Computed values

[PET-OMat-S (machine-learned potential)] VPt3 (Pm-3m), -1.5% biaxial strain in the (111) plane, other dimensions held: energy relative to the unstrained cell = 12.41 meV/atom, mean in-plane stress, positive in tension = -9.461 GPa
[PET-OMAD-S (machine-learned potential)] ScRuP (P-62m), -2% biaxial strain in the (0001) plane: energy relative to the unstrained cell = 11.15 meV/atom, mean in-plane stress, positive in tension = -6.369 GPa
[r2SCAN] luzonite-type InGa3As4, +2.4% biaxial strain in the (001) plane, other dimensions held (remark: doubtful: it includes the strain energy of another functional's geometry): energy relative to the unstrained cell = 8.449 meV/atom
[r2SCAN] PbSnSTe (Pmm2), +3% biaxial strain in the (001) plane: energy relative to the unstrained cell = 13.24 meV/atom, mean in-plane stress, positive in tension = 2.180 GPa
[PBEsol] alpha-zinc phosphide (P4_2/nmc), +2% biaxial strain in the (001) plane, other dimensions held: energy relative to the unstrained cell = 6.524 meV/atom, mean in-plane stress, positive in tension = 3.164 GPa
[revPBE] GeBiSbTe4, 2D form, +1% biaxial strain in its plane: energy relative to the unstrained cell = 1.248 meV/atom, mean in-plane stress, positive in tension = 0.947 N/m, hole mass (harmonic mean over directions) = 0.369 m_e
[PET-MAD-S 1.6+D3(BJ) (machine-learned potential)] Cs2PbCdCl6 (P4/mmm), -0.5% biaxial strain in the (001) plane: energy relative to the unstrained cell = 0.331 meV/atom, mean in-plane stress, positive in tension = -0.334 GPa
[PBEsol] orthorhombic perovskite barium titanate, -0.75% biaxial strain in the (010) plane: energy relative to the unstrained cell = 1.722 meV/atom, mean in-plane stress, positive in tension = -2.628 GPa
[PET-OMat-S (machine-learned potential)] MnCr2O4 (I41md), +3% biaxial strain in the (100) plane (remark: doubtful): energy relative to the unstrained cell = 18.27 meV/atom, mean in-plane stress, positive in tension = 8.313 GPa
[PET-MAD-S 1.6 (machine-learned potential)] CuHfF6 (P-1), +3% shear strain between [100] and [010] (remark: doubtful): energy relative to the unstrained cell = 0.942 meV/atom, shear stress = 0.763 GPa
[PET-OMat-S (machine-learned potential)] Nb2WMoS6Se2, 2D form, +1.5% biaxial strain in its plane: energy relative to the unstrained cell = 5.391 meV/atom, mean in-plane stress, positive in tension = 1.790 N/m
[PBEsol] ZB indium arsenide, -1.6% biaxial strain in the (001) plane: energy relative to the unstrained cell = 3.439 meV/atom, mean in-plane stress, positive in tension = -1.232 GPa
[PBE] Mo2SSe3, 2D form, -1% uniaxial strain in its plane, at right angles to a shortest lattice vector: energy relative to the unstrained cell = 1.063 meV/atom, uniaxial stress, positive in tension = -1.091 N/m
[r2SCAN] Ca2Au2Pb (P4/mbm), +2% uniaxial strain along [110] (remark: doubtful): energy relative to the unstrained cell = 1.950 meV/atom
[PET-OMat-S (machine-learned potential)] In5Sb3As2 (I-4m2), -1.5% biaxial strain in the (001) plane: energy relative to the unstrained cell = 2.794 meV/atom, mean in-plane stress, positive in tension = -0.877 GPa
[r2SCAN] InGaAl2O6 (R3), -1% uniaxial strain along [0001]: energy relative to the unstrained cell = 0.953 meV/atom, uniaxial stress, positive in tension = -3.116 GPa
[PBE] YSc2N3 (C2/m), +1% biaxial strain in the (100) plane: energy relative to the unstrained cell = 2.970 meV/atom, mean in-plane stress, positive in tension = 4.047 GPa
[MACE-MPA-0 (machine-learned potential)] Mn6GaSn (P-6m2), +1.6% uniaxial strain along [0001], other dimensions held: energy relative to the unstrained cell = 1.473 meV/atom, uniaxial stress, positive in tension = 2.217 GPa
[SevenNet-l3i5 (machine-learned potential)] Al2GaAs3 (I-4m2), +1% biaxial strain in the (110) plane: energy relative to the unstrained cell = 1.280 meV/atom, mean in-plane stress, positive in tension = 0.862 GPa
[MACE-MPA-0 (machine-learned potential)] La3Si2N3O4 (Immm), +2.25% biaxial strain in the (001) plane, other dimensions held: energy relative to the unstrained cell = 15.11 meV/atom, mean in-plane stress, positive in tension = 8.477 GPa
[PET-OMat-S (machine-learned potential)] NaCl-type tin selenide, +2% biaxial strain in the (001) plane, other dimensions held: energy relative to the unstrained cell = 8.258 meV/atom, mean in-plane stress, positive in tension = 2.253 GPa
[PBEsol] CdHgZnTe3 (P3m1), -3.6% biaxial strain in the (0001) plane: energy relative to the unstrained cell = 21.21 meV/atom, mean in-plane stress, positive in tension = -3.003 GPa
[PBEsol] Zn2SSe (P-4m2), +3% biaxial strain in the (100) plane: energy relative to the unstrained cell = 14.59 meV/atom, mean in-plane stress, positive in tension = 3.800 GPa
[LDA] SnGeSe2 (Pm), +2.4% shear strain between [001] and [010]: energy relative to the unstrained cell = 0.608 meV/atom, shear stress = 0.335 GPa